Computed values

Q: What does r²SCAN+rVV10 give for a free-standing (001)-oriented anatase TiO2 film (I41/amd, 6 cation layers thick) (lateral cell dimensions optimized, as-cut areas used, no adsorbates) (remark: not checked against measurements)?
A: The lower principal in-plane strain from the bulk's lattice (positive if tensile) is -8.12 %, the higher principal in-plane strain from the bulk's lattice (positive if tensile) is 1.05 % and the energy gained by relaxing the in-plane lattice is 77.4 meV per cation.

Q: What does r²SCAN+rVV10 give for an unsupported (010) nanosheet comprising 2 cationic layers of orthorhombic Pca21-HfO2 (in-plane variable-cell relaxation, area A taken as cut, bare surfaces, polar axis ∥ [001]) (remark: not checked against measurements; the film left that phase as it relaxed, and what it became depends on the search)?
A: The lower principal in-plane strain from the bulk's lattice (positive if tensile) is -1.82 %, the higher principal in-plane strain from the bulk's lattice (positive if tensile) is 5.59 % and the energy gained by relaxing the in-plane lattice is 92.7 meV per cation.

Q: What does r²SCAN+rVV10 give for an unsupported 6-cation-layer Hf0.5Zr0.5O2 (010) slab cleaved from the monoclinic P21/c phase (alternating planes of hafnium and zirconium, lateral lattice allowed to relax, areas as originally cut, pristine surfaces) (remark: not checked against measurements)?
A: The lower principal in-plane strain from the bulk's lattice (positive if tensile) is -2.06 %, the higher principal in-plane strain from the bulk's lattice (positive if tensile) is 0.20 % and the energy gained by relaxing the in-plane lattice is 13.4 meV per cation.

Q: What does r²SCAN+rVV10 give for a free-standing (10-10) film of 6 cation layers cut from wurtzite (P63mc) ZnO (in-plane lattice relaxed, with areas as cut, bare) (remark: not checked against measurements)?
A: The lower principal in-plane strain from the bulk's lattice (positive if tensile) is 0.57 %, the higher principal in-plane strain from the bulk's lattice (positive if tensile) is 1.25 % and the energy gained by relaxing the in-plane lattice is 2.2 meV per cation.

Task: estimate the r²SCAN+rVV10 result for an unsupported (111) nanosheet comprising 2 cationic layers of orthorhombic Pca21-ZrO2 (polar c axis, in-plane lattice parameters relaxed, as-cut surface areas, clean surfaces, faces labeled by the as-cut polarization) (remark: not checked against measurements; the film left that phase as it relaxed, and what it became depends on the search).
Answer: lower principal in-plane strain from the bulk's lattice (positive if tensile) -8.07 %, higher principal in-plane strain from the bulk's lattice (positive if tensile) -5.66 % and energy gained by relaxing the in-plane lattice 263.0 meV per cation